At the PET-OMat-S (machine-learned potential) level, PtAl₄Ge (P4/mmm, No. 123) shows a lowest optical phonon frequency at Γ (imaginary shown as negative) of 92.86 1/cm.
At the WC level, SrMoWS6 (C2/m) (remark: doubtful: it includes the strain energy of another functional's geometry) shows an enthalpy of formation of -0.9 eV atom⁻¹.
According to r²SCAN, KMnCl3 (Pm-3m) (at 2 GPa) has a calculated bandgap energy of 3.7 eV.
According to PBEsol, SrLiBi (P-6m2) has a lowest optical phonon frequency at Γ (imaginary shown as negative) of 74.81 1/cm.
According to HSE06, C4H10Cl2N10Zn (C2/c) (at 8 GPa) (remark: doubtful) has an average electron effective mass of 5.16 m_0.
At the r²SCAN level, Sc4NiPt2Cu (R-3m) shows a D(E) averaged from about 0.2 eV below to about 0.2 eV above EF of 0.595 states/eV per atom.
According to PBEsol, PdAu₂In (P3m1, No. 156) (ε = -2.25% along [112̄0], all other strain components zero) has a calculated bandgap energy of 0.0 eV.
According to SevenNet-l3i5 (machine-learned potential), PtPd15 (P-6m2) has an elastic constant C44 of 40.13 GPa, a Poisson's ratio from the Hill-averaged bulk and shear moduli of 0.365, a longitudinal sound velocity vl (polycrystalline) of 4.427 km/s, a transverse acoustic velocity vT in polycrystalline form of 2.039 km/s and an elastic Debye temperature θD of 274.3 K.